First-principles data

crystal	symmetry	case	functional	result
tetragonal Zn2Sn3Mg3O8	P4mm	-	MACE-MPA-0 (machine-learned potential)	lowest Γ-point phonon frequency excluding acoustic modes (imaginary reported as negative) -57.28 cm⁻¹
GdScO2	R-3m	at 4 GPa	r²SCAN50	net magnetization 1.75 μB/atom
LiRh2NiC	P4/mmm	-	MS1	V/N 11.8 Å3/atom
rhombohedral Al2Ga3NSb4	R3m	-	PBEsol	ΔHf 0.10 eV atom⁻¹